{"formula": "orthorhombic Ba2Al2O5", "sg": "Imma", "xc": "DFT (r2SCAN)", "electron density of states mass [m_e]": 0.49, "effective density of conduction states at 300 K [per cm³]": 8.5e+18, "distance to the next conduction band [eV]": 1.65, "hole mass [m_e]": 2.2, "hole density of states mass [m_e]": 4.3, "effective density of valence states at 300 K [per cm³]": 2.3e+20}
{"formula": "tetragonal NH4TcO4", "sg": "I41/a", "xc": "r²SCAN+rVV10", "electron density of states mass [m_e]": 3.3, "effective density of conduction states at 300 K [per cm³]": 1.5e+20, "distance to the next conduction band [eV]": 0.00, "hole mass [m_e]": 6.5, "hole density of states mass [m_e]": 12, "effective density of valence states at 300 K [per cm³]": 9.9e+20}
{"formula": "trigonal Fr2PuF6", "sg": "P-3m1", "xc": "DFT (r2SCAN)", "electron density of states mass [m_e]": 25, "effective density of conduction states at 300 K [per cm³]": 3.2e+21, "distance to the next conduction band of its spin [eV]": 0.20, "distance to the conduction bottom of the other spin [eV]": 0.95, "hole density of states mass [m_e]": 28, "effective density of valence states at 300 K [per cm³]": 3.8e+21}
{"formula": "Cs2NiFeS4", "sg": "Fddd", "xc": "r²SCAN+rVV10", "electron density of states mass [m_e]": 5.8, "effective density of conduction states at 300 K [per cm³]": 3.5e+20, "distance to the next conduction band of its spin [eV]": 0.10, "hole mass [m_e]": 1.1, "hole density of states mass [m_e]": 5.6, "effective density of valence states at 300 K [per cm³]": 3.3e+20}